First-principles data

Task: estimate the HSE06+D3 result for CdI2-type PtO2 (remark: without LO-TO splitting).
Answer: top zone-centre optical mode 611 1/cm
As measured, PtO2 (P-3m1) has a highest zone-centre phonon of 560 cm⁻¹ (α, Eg, highest of Raman-active modes only, Raman scattering).